1. tetragonal TiCoSi (P4/nmm, tetragonal): HSE06 formation energy from the elements -0.62 eV/atom
2. cubic Fe7Pt (Im-3m, cubic): SevenNet-0 (machine-learned potential) modulus of rigidity (Hill average) 50.22 GPa, Young's modulus (Voigt–Reuss–Hill average) 136.5 GPa, second-order elastic constant C11 182.5 GPa, second-order elastic constant C12 151.0 GPa, second-order elastic constant C44 103.4 GPa, Poisson's ratio (Voigt–Reuss–Hill average) 0.359
3. cubic Fr2NaGaF6 (Fm-3m, cubic): PBEsol effective mass of electrons 0.42 m_0
4. orthorhombic SrCaMgPAs (Cmc21, orthorhombic), external pressure of 0.5 GPa: r2SCAN (remark: without LO-TO splitting) maximum zone-center phonon frequency (no LO-TO splitting) 342 cm^-1
5. orthorhombic Sc3SeP2 (Immm, orthorhombic): PBEsol formation energy from the elements -1.67 eV/atom
6. orthorhombic RuCu5 (Cmmm, orthorhombic): r2SCAN volume 11.9 Å^3/atom
7. tetragonal CaCuGeSi2 (I4mm, tetragonal): r2SCAN computed Eg 0.00 eV
8. La2PdSi3 (Pmm2), +3% biaxial strain in the (001) plane, other dimensions held: r2SCAN density of states within about 0.2 eV of the Fermi energy 0.404 states/eV per atom, strain energy Es 23.92 meV/atom, avg. in-plane stress (+ = tension) 5.393 GPa